wurtzite AlN co-doped with Zn (8.33% of cation sites) and Si (8.33% of cation sites) ((0001) film at -3% biaxial strain, one quasi-random Al40Zn4Si4N48 cell) was studied in DFT-LDA (remark: the same calculation in HSE06 missed its lab check), where its computed E<sub>g</sub> (counting any defect levels) equals 3.54 eV.
Within rev-vdW-DF2//r2SCAN+rVV10, the reaction H* + H* → H2(g) (recombinative desorption) at neighbouring atoms of two dimers in one row (Si-H and Si-H) on H-passivated Si(001)-(2×1) with one As atom immediately below the reaction site (2.36 nm² cell) (remark: not checked against measurements) is found to have a reaction energy including product desorption of 1.18 eV, an energy change of reaction up to the adsorbed products of 1.14 eV and an energy of desorption of the gaseous product of 0.04 eV.
one added water molecule (whole or as two hydroxyls) in amorphous In-Zn oxide (In:Zn = 1:3) (mean over sites beside voids, Fermi level at the conduction band minimum, against water vapour) was studied in HSE (remark: a learned potential made the glass; not checked against measurements, and a related check on crystals missed; without dispersion; the sites that gave a value needn't be typical), where its formation energy (charge 0, as a whole molecule) equals -0.27 eV.
Within HSE06 on r2SCAN geometries, an H atom (neighbours Zn at 1.66 Å (which has 3 O), Zn at 1.66 Å (3 O); nearest O at 2.66 and 2.76 Å) at an O vacancy holding one H (charge -1; as H on metal; the missing O was bonded to 1 In and 3 Zn; nearest metals In at 1.6 Å, In at 1.8 Å, Zn at 2.0 Å, Zn at 3.6 Å and In at 3.9 Å) in amorphous phase of InGaZnO<sub>4</sub> (270 K/ps quench) (remark: such values missed their lab check, which had only other elements; a learned potential made the glass; metals trap two of the electrons, and in HSE06 such forms are almost never as stable as charge +1; includes a lasting rearrangement of the glass) is found to have a C_Q(²H) of 0.068 MHz and an asymmetry η<sub>Q</sub> of the quadrupole coupling tensor of 0.48.
the reaction CH2C(O)CHC(CH2)O* + O* → CH2C(O)CHC(CH)O* + OH* on Ru(0001) was studied in harmonic transition-state theory on rev-vdW-DF2 (remark: this method missed its lab check on barriers), where its log10 of the forward rate coefficient in s⁻¹ per surface site at 200 °C, for unit coverages of the reactants equals -6.3, its log10 of the forward rate coefficient in s⁻¹ per surface site at 300 °C, for unit coverages of the reactants equals -2.9, its log10 of the forward rate coefficient in s⁻¹ per surface site at 400 °C, for unit coverages of the reactants equals -0.4 and its lg(k<sub>rev</sub>/s⁻¹) at 300 °C, site-normalised, unit coverages equals 6.1.
the gas-phase dissociative ionization e⁻ + VO2Cl → VOCl⁺ + O + 2 e⁻ was studied in PBE0-D3(BJ)//ωB97X-D3(BJ) (remark: not checked against measurements), where its thermodynamic energy threshold E<sub>thr</sub> at 0 K equals 13.88 eV.
Within RPBE//rev-vdW-DF2, the reaction MoBr4* + SiCl3* → MoBr3* + SiBrCl3* on Mo/Si-terminated tetragonal MoSi2(110) (remark: close to its periodic image, so may depend on the cell's size; a much lower path may exist) is found to have a reaction barrier referenced to the separately adsorbed reactants of 1.29 eV.
Within r2SCAN+rVV10, the reaction OH* + BuSH → SBu* + H2O (BuSH = butanethiol) on (0001)-oriented hexagonal La<sub>2</sub>O<sub>3</sub> with a hydroxyl-terminated surface carrying 10.0 OH sites per nm² (1.20 nm² cell) (remark: not checked against measurements; the slab has a lower form; the surface has many forms, and lower ones may exist) is found to have a ΔE, separated reactants → adsorbed products of -1.11 eV, a ΔE, separated reactants → separated products of -0.30 eV and an energy required to desorb the gaseous product of 0.81 eV.
Within CCSD(T)//ωB97X-D3(BJ), the gas-phase proton-transfer reaction NbF<sub>5</sub> + HI → NbF<sub>4</sub>I + HF (remark: the same calculation in ωB97M-V missed its lab check on transition metals' reaction enthalpies) is found to have an enthalpy change from reactants to products at 298 K of 35.9 kJ/mol.
the gas-phase dissociative ionization e⁻ + CF3COMe → CH3C(O)CF2⁺ + F + 2 e⁻ (parent molecule: 1,1,1-trifluoroacetone) was studied in B2GP-PLYP-D3(BJ)//ωB97X-D3(BJ) (remark: this method's mean absolute error is over its lab check's limit), where its thermodynamic energy threshold E<sub>thr</sub> at 0 K equals 13.58 eV.
the Σ5 (310)[001] symmetric tilt grain boundary in rock-salt HfN was studied in GGA-PBEsol (remark: not checked against measurements; a lower structure may exist), where its interfacial work of separation equals 2.45 J m-2.
N-doped amorphous In-Zn-O (one N_O, In:Zn = 1:5) (at an O site originally bonded to Zn at 1.90 Å, Zn at 1.91 Å, Zn at 1.92 Å, In at 2.30 Å) was studied in HSE (remark: a learned potential made the glass; not checked against measurements, and a related check on crystals missed; a single hole may be bound too weakly; one site in one model; may include the glass's own relaxation), where its donor level (+/0) below E<sub>c</sub> equals 0.86 eV, its acceptor level (0/−) below E<sub>c</sub> equals 0.89 eV, its donor level (+/0) above E<sub>v</sub> equals 1.18 eV and its acceptor level (0/−) above E<sub>v</sub> equals 1.16 eV.
Within rev-vdW-DF2//r2SCAN+rVV10, the etch step (*Ge)(*GeH)2GeF + HF(g) + NH3(g) → (*Ge)(*GeH)GeF2 + *GeH2 + NH3(g) (HF breaking the Ge-Ge chain bond, with NH3 as the proton's relay) on Ge(110) with a monolayer of H (one on each outermost Ge atom) (1.36 nm² cell) (remark: r2SCAN+rVV10 missed its lab check on barriers) is found to have a barrier height ΔE‡ above the adsorbed pre-reaction complex of 2.07 eV, an energy of the transition state with respect to the infinitely separated reactants of 1.11 eV and a reverse barrier from the adsorbed products of 0.81 eV.
The reaction Zr(NMe2)4 → Zr(NMe2)3* + NMe2* (with further changes of bonds; Zr(NMe2)4 = tetrakis(dimethylamido)zirconium) on hydroxylated monoclinic ZrO2(-111), with 4.5 bridging OH per nm² (1.33 nm² cell, gas at 10 Pa) was studied in transition-state theory on HSE06-D3(BJ)//r2SCAN+rVV10 (remark: r2SCAN+rVV10 missed its lab check on sticking probabilities; a lower path may exist; includes a rearrangement of the surface; other bonds change too; with estimated vibrations), where its log10(net TOF / s⁻¹) at 150 °C, without competing reactions equals -1.9, its log10(net TOF / s⁻¹) at 250 °C, without competing reactions equals 1.0, its log10(net TOF / s⁻¹) at 350 °C, without competing reactions equals 3.0 and its log10(net TOF / s⁻¹) at 450 °C, without competing reactions equals 3.8.
the aqueous oxidation of the Ge-S bond of GeH2(OH)-SGeH3 (a cluster model of GeS2) by Br2 (3 further explicit waters, etchant at 1 mol/L, an alternative to the lowest path found, multistep oxidation) was studied in PBE0-D3(BJ)/SMD//B3LYP-D4 (remark: this method missed its lab check; rough, as a constrained structure stands in for a saddle; the vibrations don't confirm a saddle), where its Gibbs free energy barrier at 25 °C (largest rise from the reactants or any preceding minimum) equals 26.5 kJ/mol.
Within ωB97M-V//r2SCAN+rVV10, the reaction Zn(CH3)2(g) → ZnCH3* + CH3* (dissociative adsorption; ZnCH3 goes to the As atom and CH3 to the Ga atom) at two top atoms that surface each other across a trough (bare Ga and bare As) on clean GaAs(110) surface (1.35 nm² cell) (remark: r2SCAN+rVV10 missed its lab check on barriers) is found to have a ΔE‡ (from the adsorbed state) of 0.10 eV, an E<sub>TS</sub> − E(separated reactants) of -0.58 eV, an activation energy of the reverse reaction of 0.30 eV and an overall energy barrier (largest rise from any state to a later one) of 0.10 eV.